DFT results

formula  system  functional  shortest V-Mo distance from the solute [Å]  Bader charge of the V solute [e]  Hirshfeld magnetic moment of the V solute [μB]  Voronoi volume of the V solute [Å³]
V at the Σ9 (114)[1-10] symmetric tilt grain boundary in bcc Mo  most stable site, one solute atom per 0.84 nm²  r2SCAN  2.50  0.51  0.00  14.4